First-principles data

We ran DFT (r2SCAN) on FeMnW4B4 (P4/m, tetragonal) and found that its magnetisation μ_0M computed with the r²SCAN functional is 0.00 T.

We ran DFT (r2SCAN) on CrLiK2Cl6 (P-3m1, trigonal) and found that its magnetisation μ_0M computed with the r²SCAN functional is 0.00 T.

We ran DFT (r2SCAN) on RaRu2O6 (P-31m) and found that its magnetisation μ_0M computed with the r²SCAN functional is 0.00 T.

We ran DFT (r2SCAN) on CrTlCs2F6 (Fm-3m, cubic) and found that its magnetisation μ_0M computed with the r²SCAN functional is 0.00 T.

We ran DFT (r2SCAN) on CrTlS2 (R3m, rhombohedral) and found that its magnetisation μ_0M computed with the r²SCAN functional is 0.42 T.

We ran DFT (r2SCAN) on FeTlF4 (P4/mbm, tetragonal) and found that its magnetisation μ_0M computed with the r²SCAN functional is 0.00 T.

When VTl3NaCl6 (R-3m, rhombohedral) is calculated with DFT (r2SCAN), the magnetisation μ_0M computed with the r²SCAN functional is 0.00 T.

We ran DFT (r2SCAN) on Co2P (Amm2, orthorhombic) and found that its magnetisation μ_0M computed with the r²SCAN functional is 0.00 T.

We ran DFT (r2SCAN) on FeKCs2F6 (Fm-3m, cubic) and found that its magnetisation μ_0M computed with the r²SCAN functional is 0.32 T.